Simulation summary

Ti2V4Al3C3 [C2/c] by r²SCAN → field gradient Vzz (Ti) 1.78 ×10²¹ V/m², field gradient's asymmetry (Ti) 0.39, quadrupole coupling size (Ti) 10.6 MHz, highest NQR line (Ti) 2.24 MHz